Calculated properties

* CuBeGaSe3 (Cm, #8): DFT-r2SCAN bandgap temperature coefficient dE_g/dT at 300 K -0.39 meV/K, zero-point renormalisation (ZPR) of Eg -91 meV, band gap renormalization at 300 K -163 meV, temperature-induced bandgap shift from 0 K to 300 K -72 meV, Tr(ε∞)/3 7.70